Formula  Space group  Method  Remark  Result
Cd4SSe2Te  P3m1  PBEsol  doubtful  shear modulus (Hill average) 12.24 GPa; Young's modulus (Hill average) 33.96 GPa; elastic constant C11 66.28 GPa; elastic constant C12 46.22 GPa; elastic constant C13 37.11 GPa; elastic constant C33 77.51 GPa
MnIrCoNi5  Pmmm  SevenNet-0 (machine-learned potential)  -  shear modulus (Hill average) 61.40 GPa; Young's modulus (Hill average) 166.5 GPa; Poisson's ratio (Hill average) 0.356; longitudinal speed of sound in a polycrystal 5.042 km/s; transverse speed of sound in a polycrystal 2.383 km/s; elastic Debye temperature 353.6 K